Simulation summary

compound & case & method & C_Q(¹⁴N) [MHz] & spin-up minus spin-down electron count in the atom's Voronoi cell [electrons] \\
\hline
h-boron nitride & substitutional O on the N site complexed with a vacant B site (ON–VB), at the measured lattice, charge 0, spin 1, about C2v symmetry, nucleus: N with 3 B at 1.44 to 1.46 Å, 2.37 Å from the atom with the most spin, mean of 2 alike & r2SCAN on HSE06 geometries & 0.39 & 0.048 \\